1. bare (110) face of In$_{0.5}$Ga$_{0.5}$As, surface In atom (bonded to 3 As, and to Br of the adsorbate; 0.3 Å below the adsorbate-free surface's top heavy atom) beside reacted HBr (split into Br (on In) and H (on As)), surface concentration Γ = 0.69 nm⁻²: HSE06 ΔSCF on r²SCAN+rVV10 geometries (remark: its lab check passed, but had no case like this; the alloy is an ordered stand-in; its calibration, in a metal, may not carry over; other products may be lower) binding energy E$_b$ of the indium 3d5/2 level with respect to the vacuum level of the surface without adsorbates (calibrated to one measured line) 448.81 eV
2. bare (110) face of InP, surface In atom (bonded to 3 P, and to S of the adsorbate; 0.5 Å below the adsorbate-free surface's top heavy atom) beside intact adsorbed H2S, surface concentration Γ = 0.68 nm⁻²: HSE06 ΔSCF on r²SCAN+rVV10 geometries (remark: its lab check passed, but had no case like this; its calibration, in a metal, may not carry over) binding energy E$_b$ of the indium 3d5/2 level with respect to the vacuum level of the surface without adsorbates (calibrated to one measured line) 449.28 eV
3. bixbyite-phase In$_2$O$_3$ (111) surface after fluorination (3.4 × 10¹⁴ bridging F atoms/cm²), surface In atom (bonded to 5 O, and to O of the adsorbate; 1.5 Å below the adsorbate-free surface's top heavy atom) beside reacted acetylacetone (enol) (split into C5H7O2 (on In) and H (on O)), surface concentration Γ = 0.56 nm⁻²: HSE06 ΔSCF on r²SCAN+rVV10 geometries (remark: its lab check passed, but had no case like this; its calibration, in a metal, may not carry over; other products may be lower) binding energy E$_b$ of the indium 3d5/2 level with respect to the vacuum level of the surface without adsorbates (calibrated to one measured line) 450.46 eV